Task: estimate the PBEsol result for orthorhombic NaLiB2H8 in Amm2, orthorhombic.
Answer: crystallographic density Dx 0.965 g/cm³, mean NN distance 1.372 Å, a 6.144 Å, unit-cell edge length b 5.948 Å, length of lattice vector c 5.617 Å and mean distance between the H site and its first-shell neighbors 1.228 Å